Relaxed structures from a DFT study of these cases:
- rutile TiO2 with 1 Er for Ti and 1 interstitial H in 16 formula units; lowest arrangement found, stress-free
- anatase TiO2 with 1 Er for Ti and 1 interstitial H in 16 formula units; lowest arrangement found, stress-free

They can include metastable forms, forms that only their symmetry keeps from distorting, and reference structures, such as a clean host or a free molecule. Many lattices were held, and may come from another functional. Learned potentials proposed many of the starting structures, and made any amorphous part.

A crystal, started in the rutile structure (1 Er, 1 H, 32 O and 15 Ti atoms), loosely relaxed in PBEsol with the lattice free:
49
Lattice="4.5592 4.6115 5.9623 4.5449 4.6223 -5.9597 -4.6534 4.7167 -5.9708" pbc="T T T"
O 0.87 8.474 -10.433
O -1.462 7.906 -8.99
Ti -2.359 6.967 -7.526
Ti 2.147 7.137 -7.448
O 0.838 8.423 -7.447
Ti 2.292 11.446 -7.389
O -1.424 7.927 -6.174
Ti 4.49 4.674 -6.006
O 1.335 6.1 -5.964
O 3.126 7.873 -5.954
Ti -0.136 4.657 -5.935
O 3.107 12.499 -5.923
O 0.904 3.743 -4.478
O -0.865 5.469 -4.461
O 3.691 5.552 -4.473
Ti 2.11 7.028 -4.511
O 0.784 8.372 -4.469
O 5.33 8.51 -4.462
O 3.543 10.212 -4.505
Ti 4.342 9.381 -3.091
O -1.389 3.217 -2.992
Ti 0.045 4.581 -3.005
Ti 4.474 4.681 -2.997
O 1.359 6.069 -2.986
O 3.136 7.886 -2.973
O 5.843 10.755 -2.987
O -1.381 7.89 -2.767
O 5.874 5.975 -2.741
O 0.895 3.753 -1.489
O -0.923 5.507 -1.499
O 3.614 5.506 -1.491
Ti 2.156 7.066 -1.511
O 0.86 8.4 -1.481
O 5.603 8.484 -1.489
H 6.391 9.091 -1.53
O 3.594 10.159 -1.479
O 1.315 1.365 -0.218
Ti 0.022 4.632 -0.036
Ti 4.433 4.649 -0.031
O 5.909 6.021 0.044
O 1.327 6.108 0.002
O 3.192 7.834 -0.02
Er 2.242 2.305 1.509
O 3.585 5.427 1.5
Ti 2.103 7.034 1.517
Ti 6.792 6.951 1.473
O 5.915 6.011 2.948
Ti 4.482 4.608 2.958
O 3.57 5.449 4.472

A crystal, started in the rutile structure (1 Er, 1 H, 32 O and 15 Ti atoms), loosely relaxed in PBEsol with the lattice free:
49
Lattice="4.6565 4.5931 5.9502 4.662 4.5975 -5.9578 -4.6536 4.5946 -5.9536" pbc="T T T"
O 0.897 8.241 -10.44
O 1.552 10.512 -8.947
Ti 2.199 6.834 -7.465
Ti -2.128 6.888 -7.501
O 0.887 8.249 -7.438
O 3.688 10.19 -7.162
O -3.225 5.971 -5.961
O 3.239 7.792 -5.963
O 1.485 5.949 -5.946
Ti 0.066 9.228 -5.899
Ti 4.69 13.746 -5.916
Ti 4.627 9.312 -5.824
O -0.936 5.589 -4.769
O 0.909 3.663 -4.584
Ti 2.397 6.939 -4.528
O 0.922 8.273 -4.486
O 3.835 5.525 -4.45
O 5.562 8.266 -4.433
O 3.776 10.123 -4.416
O -1.534 3.105 -2.987
O 3.201 3.253 -2.977
Ti 4.713 4.668 -2.956
Er -0.141 4.767 -2.981
O 1.577 6.038 -2.976
O -1.351 7.727 -2.97
O 3.256 7.835 -2.983
Ti 4.677 9.116 -2.979
O 6.079 10.527 -2.985
O 1.452 10.586 -2.988
Ti 0.056 9.22 -2.921
O 3.836 5.532 -1.516
Ti 2.353 6.866 -1.525
Ti 7.054 6.972 -1.537
O 0.923 8.272 -1.482
O 5.572 8.25 -1.529
O 3.794 10.099 -1.53
O 0.786 3.472 -1.374
H 0.17 2.696 -1.306
O 1.465 5.914 -0.052
O 3.189 3.257 -0.047
O 6.068 5.987 0.029
O 3.243 7.765 0.013
O 7.866 7.859 0.007
Ti 4.646 9.125 -0.033
Ti 2.288 2.289 1.367
O 3.762 5.463 1.501
Ti 2.358 6.87 1.494
Ti 6.894 6.949 1.453
O 3.814 5.527 4.441

A crystal, started in the rutile structure (1 Er, 1 H, 32 O and 15 Ti atoms), loosely relaxed in PBEsol with the lattice free:
49
Lattice="4.552 4.6301 5.9643 4.5479 4.6279 -5.9594 -4.6291 4.7053 -5.9626" pbc="T T T"
O 0.763 8.505 -10.514
O -1.456 7.88 -9.028
Ti 0.025 9.309 -9.039
Ti 2.263 7.006 -7.453
O 0.85 8.422 -7.538
O 1.288 10.716 -6.054
Ti -0.054 4.723 -5.982
O 1.331 6.079 -5.989
O -1.404 7.83 -6.019
O 3.175 7.86 -5.993
O 3.085 12.525 -6.02
Ti 0.107 9.207 -5.93
O 0.849 3.7 -4.558
O -0.995 5.461 -4.531
O 3.617 5.515 -4.539
Ti 2.321 6.94 -4.523
O 0.904 8.385 -4.504
O 5.503 8.434 -4.544
O 3.651 10.214 -4.535
O 1.33 6.098 -3.094
O -1.428 7.846 -3.052
O 3.183 7.861 -3.092
Ti -0.057 4.721 -2.986
O 5.867 6.055 -3.026
Ti 4.529 9.403 -3.018
O 5.869 10.688 -2.871
O -1.296 3.255 -2.803
Ti 2.219 2.26 -1.558
O 1.007 3.799 -1.557
O 3.469 5.387 -1.561
O -0.946 5.55 -1.558
Ti 2.168 7.151 -1.632
O 5.482 8.386 -1.574
O 3.595 10.199 -1.564
H 2.667 4.795 -1.523
Ti 6.72 7.012 -1.543
O 0.826 8.46 -1.55
O 1.291 6.094 -0.26
O 3.243 7.908 -0.331
O 1.344 1.436 -0.063
Ti -0.023 4.777 -0.066
Ti 9.025 9.29 -0.047
Ti 2.234 2.435 1.392
O 3.739 5.361 1.412
Er 2.354 7.008 1.406
Ti 6.799 7.03 1.464
Ti 4.505 4.611 2.939
O 5.924 6.032 2.914
O 3.626 5.491 4.401

A crystal, started in the rutile structure (ErTi15HO32), loosely relaxed in PBEsol with the lattice free:
{"group": "Cm", "cell": {"a": 12.976, "b": 11.919, "c": 9.203, "beta": 134.06}, "sites": [["Er", "2a", 0.3824, 0.5, 0.5079], ["H", "2a", 0.1443, 0, 0.2258], ["O", "2a", 0.0328, 0.5, 0.8093], ["O", "2a", 0.0338, 0, 0.3114], ["O", "2a", 0.0387, 0.5, 0.3097], ["O", "2a", 0.0463, 0, 0.8342], ["O", "2a", 0.2131, 0.5, 0.1806], ["O", "2a", 0.2138, 0, 0.2123], ["O", "2a", 0.2165, 0, 0.699], ["O", "2a", 0.2255, 0.5, 0.6953], ["O", "4b", 0.0325, 0.2499, 0.3067], ["O", "4b", 0.0328, 0.2508, 0.8107], ["O", "4b", 0.2203, 0.2504, 0.1954], ["O", "4b", 0.225, 0.2502, 0.7016], ["O", "4b", 0.2786, 0.3577, 0.5088], ["O", "4b", 0.2789, 0.3752, 0.003], ["O", "4b", 0.2835, 0.124, 0.0133], ["O", "4b", 0.2842, 0.1216, 0.5123], ["O", "4b", 0.4699, 0.1241, 0.9952], ["O", "4b", 0.4717, 0.3758, 0.9991], ["O", "4b", 0.4734, 0.1211, 0.497], ["O", "4b", 0.4788, 0.3556, 0.4992], ["Ti", "2a", 0.3589, 0.5, 0.9751], ["Ti", "2a", 0.3649, 0, 0.984], ["Ti", "2a", 0.3941, 0, 0.5269], ["Ti", "4b", 0.12, 0.1263, 0.4925], ["Ti", "4b", 0.122, 0.3731, 0.4856], ["Ti", "4b", 0.1236, 0.1323, 0.99], ["Ti", "4b", 0.1257, 0.3755, 0.0052], ["Ti", "4b", 0.3686, 0.2432, 0.4894], ["Ti", "4b", 0.3697, 0.2528, 0.9835]]}

A crystal, started in the rutile structure (1 Er, 1 H, 32 O and 15 Ti atoms), relaxed in PBEsol with the lattice free:
49
Lattice="4.5521 4.6296 5.9558 4.5541 4.6291 -5.9569 -4.6258 4.703 -5.9554" pbc="T T T"
O 0.855 8.399 -10.415
O -1.427 7.8 -8.903
O 1.294 10.707 -8.914
Ti -0.023 9.227 -8.843
Ti 2.25 6.961 -7.375
O 0.881 8.361 -7.431
Ti -0.157 4.719 -5.954
O 1.306 6.069 -5.97
O 3.168 7.841 -5.97
O -1.439 7.823 -5.946
Ti -0.125 9.264 -5.87
O 1.299 10.709 -5.937
O 3.091 12.47 -5.933
Ti 4.525 4.62 -5.836
O 1.06 3.828 -4.452
Ti 2.185 7.046 -4.491
O 5.471 8.353 -4.451
H 1.846 4.44 -4.427
O 3.558 5.414 -4.444
O -0.988 5.548 -4.438
O 0.838 8.41 -4.443
O 3.599 10.139 -4.445
Ti 2.239 11.398 -4.436
O 3.233 7.874 -3.187
O 1.265 6.044 -3.141
O -1.367 3.222 -2.924
Ti -0.124 4.766 -2.894
O -1.484 7.871 -2.942
Ti 4.562 9.232 -2.932
O 5.883 10.678 -2.927
Ti 2.228 2.383 -1.486
O 0.922 3.795 -1.47
O 3.714 5.362 -1.463
Er 2.286 6.993 -1.457
O 5.389 8.331 -1.464
O 0.741 8.505 -1.463
O 3.544 10.084 -1.487
O -0.918 5.574 -1.443
Ti 6.804 6.994 -1.419
O 1.331 1.419 0.026
Ti 0.058 4.65 0.054
O 1.294 6.025 0.219
O 3.273 7.877 0.273
Ti 2.2 2.242 1.532
O 3.617 5.473 1.495
Ti 2.266 6.948 1.612
O 5.885 6.047 3.001
Ti 4.468 4.611 3.105
O 3.578 5.514 4.495

A crystal, started in the rutile structure (1 Er, 1 H, 32 O and 15 Ti atoms), relaxed in r2SCAN+rVV10 with the lattice free:
49
Lattice="4.5486 4.6225 5.974 4.5496 4.623 -5.9751 -4.6189 4.6935 -5.9743" pbc="T T T"
O 0.857 8.388 -10.443
O -1.421 7.791 -8.93
Ti -0.026 9.227 -8.9
O 1.3 10.693 -8.935
Ti 2.239 6.953 -7.406
O 0.884 8.35 -7.446
Ti -0.154 4.712 -5.979
O 1.307 6.057 -5.981
O -1.432 7.81 -5.959
O 3.168 7.828 -5.982
O 1.302 10.69 -5.952
Ti 4.52 4.615 -5.876
Ti -0.109 9.242 -5.913
O 3.089 12.454 -5.947
O 1.047 3.812 -4.46
O -0.99 5.538 -4.451
Ti 2.189 7.035 -4.503
O 5.469 8.341 -4.458
O 3.596 10.122 -4.454
Ti 2.246 11.381 -4.457
H 1.818 4.415 -4.432
O 3.572 5.417 -4.445
Ti -2.41 6.934 -4.447
O 0.844 8.398 -4.448
O 1.263 6.028 -3.152
O 3.229 7.863 -3.183
Ti 4.559 9.212 -2.953
O -1.364 3.214 -2.93
Ti -0.127 4.755 -2.905
O -1.477 7.86 -2.947
O 5.877 10.665 -2.93
Ti 2.236 2.368 -1.498
O 0.926 3.792 -1.471
O 3.713 5.354 -1.465
Er 2.273 6.971 -1.46
O 5.384 8.321 -1.465
O 0.743 8.497 -1.464
O 3.538 10.075 -1.486
O -0.914 5.566 -1.446
Ti 6.796 6.982 -1.431
O 1.33 1.422 0.031
Ti 0.055 4.629 0.046
O 1.289 6.012 0.226
O 3.267 7.864 0.268
O 3.617 5.465 1.505
Ti 2.271 6.929 1.608
O 5.881 6.042 3.012
Ti 4.465 4.609 3.097
O 3.577 5.507 4.513

A crystal, started in the rutile structure (1 Er, 1 H, 32 O and 15 Ti atoms), relaxed in LDA with the lattice free:
49
Lattice="4.5006 4.599 5.9105 4.5022 4.5998 -5.9124 -4.5624 4.6624 -5.9111" pbc="T T T"
O 0.856 8.345 -10.335
O -1.391 7.724 -8.833
Ti -0.035 9.164 -8.815
O 0.881 8.312 -7.363
Ti 2.241 6.928 -7.334
Ti -0.122 4.689 -5.912
O 1.284 6.036 -5.921
O -1.404 7.743 -5.897
O 3.152 7.783 -5.915
Ti -0.103 9.179 -5.864
O 3.068 12.369 -5.885
Ti 4.462 4.581 -5.84
Ti 2.173 6.984 -4.459
O 1.082 3.825 -4.406
H 1.889 4.426 -4.385
O 3.477 5.353 -4.396
O -0.979 5.499 -4.398
Ti -2.376 6.886 -4.398
O 5.433 8.313 -4.416
O 0.837 8.353 -4.394
O 3.56 10.064 -4.409
Ti 2.219 11.327 -4.407
O 3.224 7.811 -3.177
O 1.247 6.022 -3.091
O -1.336 3.193 -2.892
Ti -0.097 4.73 -2.873
O 5.83 5.972 -2.931
O -1.452 7.799 -2.916
Ti 4.525 9.174 -2.923
O 5.808 10.618 -2.893
Ti 2.205 2.336 -1.475
O 0.923 3.768 -1.459
O 3.645 5.312 -1.452
O 3.484 9.998 -1.472
O -0.921 5.523 -1.425
Ti 6.723 6.922 -1.419
Er 2.298 6.98 -1.44
O 5.332 8.278 -1.444
O 0.741 8.448 -1.447
O 1.292 1.413 0.031
Ti 0.062 4.615 0.044
O 5.834 5.971 0.023
O 1.279 6.002 0.207
O 3.267 7.815 0.298
O 3.559 5.421 1.492
Ti 2.241 6.898 1.591
Ti 4.411 4.578 3.035
O 5.798 6.013 2.979
O 3.524 5.466 4.466
